- IF3 (Cmc21), +4.5% shear strain between [001] and [010]: rev-vdW-DF2 directionally averaged hole effective mass (harmonic mean) 1.447 mₑ, strain energy per atom 0.980 meV per atom, shear stress τ 0.387 GPa
- rhombohedral NaSbO₃ (R3c, rhombohedral): DFT (LDA) (remark: doubtful) directionally averaged hole effective mass (harmonic mean) 3.705 mₑ
- orthorhombic GeSi₃O₈ (Immm, orthorhombic): DFT-PBE directionally averaged hole effective mass (harmonic mean) 1.314 mₑ
- orthorhombic PbBiFeTiO₆ (Imm2, orthorhombic): DFT-PBEsol directionally averaged hole effective mass (harmonic mean) 1.986 mₑ, maximum atom-resolved spin moment 3.862 Bohr magnetons
- tetragonal KAg₂PS₄ (I-42m, tetragonal), at 4 GPa: PBEsol+D3 directionally averaged hole effective mass (harmonic mean) 0.372 mₑ
- cubic HfSiO₄ (F-43m, cubic), biaxially strained by +1% in the (111) plane: DFT-PBEsol (remark: doubtful) directionally averaged hole effective mass (harmonic mean) 1.808 mₑ
- monoclinic HfSnS₄ (P2₁/m, monoclinic): DFT-r2SCAN directionally averaged hole effective mass (harmonic mean) 1.030 mₑ
- α-cristobalite-like CO2 (P41212), -3.6% biaxial strain in the (001) plane, other dimensions held: DFT-PBEsol directionally averaged hole effective mass (harmonic mean) 1.359 mₑ, strain energy per atom 26.27 meV per atom, mean in-plane stress σ∥ (positive = tensile) -15.74 GPa
- 3C-SiC (F-43m), +2.4% shear strain between [001] and [110]: GFN1-xTB (tight binding) directionally averaged hole effective mass (harmonic mean) 0.756 mₑ, strain energy per atom 3.600 meV per atom, shear stress τ 4.249 GPa; vs measured: unstrained SiC (3C, F-43m): hole mass = 0.45 m_e
- MoSSe, isolated sheet, strained +3% along both in-plane axes: rSCAN directionally averaged hole effective mass (harmonic mean) 1.805 mₑ, strain energy per atom 25.26 meV per atom, average in-plane stress (tensile positive) 4.257 N/m
- hexagonal LiCuS (P6₃/mmc, hexagonal), biaxially strained by +2% in the (0001) plane: LDA (VWN) directionally averaged hole effective mass (harmonic mean) 0.247 mₑ
- orthorhombic W₂CrMoO₁₂ (Imm2, orthorhombic), at 4 GPa: DFT-PBEsol (remark: doubtful: the gap is so narrow that the bands may be inverted) directionally averaged hole effective mass (harmonic mean) 0.661 mₑ